Calculated properties

Task: estimate the r2SCAN+SOC result for Mo replacing W (site 3 of 3) in trigonal V₂W₃C₂N₃ in P3m1, #156 (substitution level 1/12).
Answer: density of states within about 0.4 eV of the Fermi level 0.231 states/eV per atom